Simulation summary

| formula | space group | case | method | remark | result |
|---|---|---|---|---|---|
| Ca2InGaN2 | P4mm | - | vdW-DF3-opt1 | - | DOS within ~0.2 eV of E_F 0.140 states/eV per atom |
| hexagonal Ti6SnSb2 | #189 | - | BLYP | doubtful: the average over energy may be far from the value at the Fermi level itself, and can even change the other way | DOS within ~0.2 eV of E_F 0.747 states/eV per atom |
| rhombohedral Hf2V3Pt | #166 | ε_[0001] = -0.75%, uniaxial | DFT (PBEsol) | - | DOS within ~0.2 eV of E_F 0.818 states/eV per atom; energy relative to the unstrained structure 0.738 meV atom⁻¹; uniaxial stress σ (positive in tension) -1.779 GPa |
| trigonal ordered Sr0.5Ca0.5AuGa | #164 | - | DFT (PBEsol) | - | DOS within ~0.2 eV of E_F 0.538 states/eV per atom |
| Heusler MnCu2Sb | - | - | DFT (PBEsol) | - | DOS within ~0.2 eV of E_F 0.463 states/eV per atom; mean Fermi speed 4.487 10⁵ m/s; spin polarization near the Fermi level -38.39 %; largest local magnetic moment (spin contribution) 3.657 Bohr magnetons |
| rhombohedral Ti2V3Pd | #166 | with the lattice vectors of Ti2V3Ni | hybrid DFT (HSE06) | - | DOS within ~0.2 eV of E_F 0.580 states/eV per atom |
| Pt6Zn2N | Fm-3m | on the lattice of Ni6Zn2N | DFT (r2SCAN) | - | DOS within ~0.2 eV of E_F 0.441 states/eV per atom |
| tetragonal CuAu2In | #123 | - | DFT (LDA) | - | DOS within ~0.2 eV of E_F 0.290 states/eV per atom; mean Fermi speed 11.36 10⁵ m/s |
| orthorhombic TaRh2 | #63 | - | vdW-DF-C09 | - | DOS within ~0.2 eV of E_F 0.784 states/eV per atom |
| rhombohedral ordered CoGeS0.5Te1.5 | #160 | with the lattice vectors of Sn2Ge2STe3 | DFT (r2SCAN) | - | DOS within ~0.2 eV of E_F 0.405 states/eV per atom; spin polarization near the Fermi level -48.73 %; largest local magnetic moment (spin contribution) 1.622 Bohr magnetons |
| trigonal ordered GaP0.5Sb0.5 | #156 | ε_[1-100] = -1%, uniaxial | mBEEF | - | DOS within ~0.2 eV of E_F 0.024 states/eV per atom |
| tetragonal LaGaSiN | #129 | - | DFT (r2SCAN) | - | DOS within ~0.2 eV of E_F 0.352 states/eV per atom |